Calculated properties

Crystal & Space group & Case & Method & Remark & Result \\
\hline
LiNb$_2$O$_5$ & Cmmm & +0.75% uniaxial strain parallel to [010] & DFT-PBE & - & density of states within about 0.2 eV of the Fermi level 0.214 states/eV per atom \\
Mg$_3$N & P6$_3$22 & - & r²SCAN+rVV10 & - & density of states within about 0.2 eV of the Fermi level 0.395 states/eV per atom \\
N$_4$NbTa$_2$V & P3m1 & 1.5 GPa & DFT-PBE & - & density of states within about 0.2 eV of the Fermi level 0.356 states/eV per atom \\
BiVS4 & P-6m2 & +2.4% uniaxial strain along [11-20] & PBE+D3(BJ) & - & density of states within about 0.2 eV of the Fermi level 0.753 states/eV per atom; spin polarisation near the Fermi level -16.58 %; largest spin moment on one atom 0.852 μB; energy relative to the unstrained cell 3.112 meV/atom; uniaxial stress, positive in tension 1.628 GPa \\
AsGaIn$_2$Y$_2$ & Amm2 & - & LAK & - & density of states within about 0.2 eV of the Fermi level 0.294 states/eV per atom \\
NZr & F-43m & in the unit cell of NbN & DFT-PBE & - & density of states within about 0.2 eV of the Fermi level 0.316 states/eV per atom; mean Fermi velocity 7.109 10⁵ m/s \\
Bi$_2$I$_2$P$_2$Sn & R3m & - & r²SCAN+D3(BJ) & - & density of states within about 0.2 eV of the Fermi level 0.549 states/eV per atom \\
Hf4PtSi3 & Pm & - & DFT-PBEsol & - & density of states within about 0.2 eV of the Fermi level 0.585 states/eV per atom \\
AgIn & R-3m & - & optB88-vdW & - & density of states within about 0.2 eV of the Fermi level 0.371 states/eV per atom; mean Fermi velocity 11.67 10⁵ m/s; energy relative to the P4/mmm structure 0.66 meV/atom \\
CuSe & P6$_3$/mmc & relaxed from the NiAs structure type & PBE+D4 & - & density of states within about 0.2 eV of the Fermi level 0.644 states/eV per atom; mean Fermi velocity 5.367 10⁵ m/s \\
InNb$_6$Sn & Pm-3 & - & revPBE & doubtful: the k-mesh, or the interpolation on it, may be too coarse & density of states within about 0.2 eV of the Fermi level 1.556 states/eV per atom \\
Ir$_3$NiSi$_4$ & Pm & - & revPBE & - & density of states within about 0.2 eV of the Fermi level 0.258 states/eV per atom \\
CaGe$_2$Pd$_2$ & I4/mmm & - & DFT-r2SCAN & - & density of states within about 0.2 eV of the Fermi level 0.483 states/eV per atom \\
MoReS$_2$Se$_2$ & - & 2D slab & DFT (LDA) & - & density of states within about 0.2 eV of the Fermi level 0.512 states/eV per atom \\
Ga$_3$N$_5$Sb$_2$ & R3m & - & DFT-PBEsol & - & density of states within about 0.2 eV of the Fermi level 0.179 states/eV per atom \\
GaSb & R-3m & - & DFT-PBEsol & - & density of states within about 0.2 eV of the Fermi level 0.510 states/eV per atom; mean Fermi velocity 12.87 10⁵ m/s \\
Al$_4$Se$_3$Te$_3$ & P2/m & ε$_{biax}$ = +1.5% in the (001) plane, all other strains zero & DFT (LDA) & - & density of states within about 0.2 eV of the Fermi level 0.160 states/eV per atom \\
A15 Nb$_3$Rh & - & - & DFT-PBE & - & density of states within about 0.2 eV of the Fermi level 0.764 states/eV per atom \\
cubic Laves phase SrPd2 & Fd-3m & - & DFT-PBEsol & - & density of states within about 0.2 eV of the Fermi level 0.488 states/eV per atom \\
GaPbTi$_6$ & P-6m2 & - & DFT (LDA) & doubtful & density of states within about 0.2 eV of the Fermi level 0.891 states/eV per atom \\
AsGaInN & R3m & biaxially strained by -1.2% in the (0001) plane & DFT-r2SCAN & - & density of states within about 0.2 eV of the Fermi level 0.242 states/eV per atom; energy relative to the unstrained cell 2.365 meV/atom; mean in-plane stress, positive in tension -1.532 GPa \\
CCrS & Pmn2$_1$ & biaxially strained by +1.6% in the (001) plane & SCAN & - & density of states within about 0.2 eV of the Fermi level 0.666 states/eV per atom; energy relative to the unstrained cell 3.323 meV/atom; mean in-plane stress, positive in tension 2.929 GPa \\
CN$_2$NbTa$_2$ & Pm & biaxially strained by +1.5% in the (100) plane & DFT (LDA) & - & density of states within about 0.2 eV of the Fermi level 0.236 states/eV per atom \\
Co$_5$Cu & P-62m & +3.6% uniaxial strain parallel to [1-100] & vdW-DF2 & - & density of states within about 0.2 eV of the Fermi level 0.753 states/eV per atom; spin polarisation near the Fermi level -62.49 %; largest spin moment on one atom 1.605 μB \\